First-principles data

Task: estimate the rev-vdW-DF2 result for the band of the O-H stretch of OH bonded to Si (2 modes per cell) at the reacting site before the step O-H* + Hf(NEtMe)4 → O-Hf(NEtMe)3* + HNEtMe on α-cristobalite SiO2(101) with 4.9 single silanols per nm² (1.6 nm² cell).
Answer: bond length averaged over the stretching bonds 0.976 Å